Computed values

At the r²SCAN level, an extra B atom in amorphous WSi2 (in one cell, at the highest saddle of the easiest endless path, with nearby atoms Si 1.96, W 2.08, W 2.13, W 2.18 Å away) (remark: a learned potential made the glass) shows a B imaginary frequency, lowest of 3 modes, frozen-host approximation of 205 cm^-1, a middle of the three B normal-mode frequencies in a rigid host of 628 cm^-1 and a highest of the three B vibrational frequencies with host atoms fixed of 799 cm^-1.